Calculated properties

| formula | space group | case | theory | remark | result |
|---|---|---|---|---|---|
| monoclinic HfO2 | P21/c | Sn on Hf's site next to Sn on Hf's site, charge -1, spin 1/2, about C1 symmetry, nucleus: O with 3 Hf at 2.12 to 2.20 Å and 1 Sn at 2.36 Å, 2.36 Å from the atom with the most spin | DD-PBE0 on HSE06 geometries | this charge is never the stable one; the sign means little, as η is near 1 | eQV_zz/h at the ¹⁷O nucleus -0.70 MHz |
| MgO | Fm$\bar{3}$m, cubic | Ga–vacancy defect pair (Ga$_{\mathrm{Mg}}$–v$_{\mathrm{O}}$), charge 0, spin 1/2, about C4v symmetry, nucleus: O with 5 Mg at 2.09 to 2.10 Å and 1 Ga at 2.34 Å, 2.34 Å from the atom with the most spin | r2SCAN on HSE06 geometries | - | eQV_zz/h at the ¹⁷O nucleus -1.05 MHz; Voronoi spin population of the atom 0.044 electrons |
| α-Al2O3 | R-3c | Zn on Al's site next to Zr on Al's site, charge -1, spin 1/2, about C1 symmetry, nucleus: O with 3 Al at 1.81 to 1.94 Å and 1 Zr at 2.10 Å, 2.1 Å from the atom with the most spin | r2SCAN on HSE06 geometries | - | eQV_zz/h at the ¹⁷O nucleus 2.25 MHz; Voronoi spin population of the atom 0.065 electrons |
| HfZrO4 | Pc | N on O's site next to N on O's site, polar orthorhombic phase, Hf and Zr in alternate (001) planes, charge +3, spin 1/2, on the O site with 2 Hf and 1 Zr at a mean 2.11 Å and the O site with 2 Hf and 2 Zr at a mean 2.19 Å, about C1 symmetry, nucleus: O with 2 Zr at 1.97 to 2.15 Å and 1 Hf at 2.09 Å, 3.07 Å from the atom with the most spin | r2SCAN on HSE06 geometries | the sign means little, as η is near 1 | eQV_zz/h at the ¹⁷O nucleus 0.96 MHz |
| hexagonal La2O3 | P-3m1 | vanadium (V, which isn't a vacancy) on La's site, charge +1, spin 1/2, about Cs symmetry, nucleus: O with 1 V at 1.83 Å and 3 La at 2.41 Å, 1.83 Å from the atom with the most spin | r2SCAN on HSE06 geometries | - | eQV_zz/h at the ¹⁷O nucleus -2.52 MHz; Voronoi spin population of the atom 0.040 electrons |
| m-ZrO$_2$ | - | Os on the Zr site, charge -3, spin 1/2, about C1 symmetry, nucleus: O with 1 Os at 2.01 Å and 3 Zr at 2.09 to 2.24 Å, 2.01 Å from the atom with the most spin | DD-PBE0 on HSE06 geometries | this charge is never the stable one; the sign means little, as η is near 1 | eQV_zz/h at the ¹⁷O nucleus 1.82 MHz |
| zircon-type HfSiO$_4$ | - | Fe on the Hf site, charge +1, spin 7/2, about C1 symmetry, nucleus: O with 1 Si at 1.63 Å, 1 Fe at 2.03 Å and 1 Hf at 2.13 Å, 2.03 Å from the atom with the most spin | r2SCAN on HSE06 geometries | - | eQV_zz/h at the ¹⁷O nucleus 2.83 MHz; Voronoi spin population of the atom 0.138 electrons |
| β-Ga$_2$O$_3$ | C2/m, monoclinic | C–Ti defect pair (C$_{\mathrm{O}}$–Ti$_{\mathrm{Ga}}$), charge 0, spin 1/2, on the Ga site with 6 O at a mean 2.00 Å and the O site with 3 Ga at a mean 1.87 Å, about Cs symmetry, nucleus: O with 2 Ga at 1.85 to 2.00 Å and 1 Ti at 1.92 Å, 2.89 Å from the atom with the most spin, mean of 2 alike | HSE06 hybrid DFT | this charge is never the stable one; the sign means little, as η is near 1 | eQV_zz/h at the ¹⁷O nucleus 3.70 MHz; electric field gradient asymmetry parameter 0.99 |
| anatase TiO2 | I41/amd | F on O's site next to Mg on Ti's site, charge 0, spin 1/2, about C2v symmetry, nucleus: O with 2 Ti at 2.07 Å and 1 Mg at 2.17 Å, with the most spin | r2SCAN on HSE06 geometries | this charge is never the stable one | eQV_zz/h at the ¹⁷O nucleus -13.8 MHz; Voronoi spin population of the atom 0.841 electrons |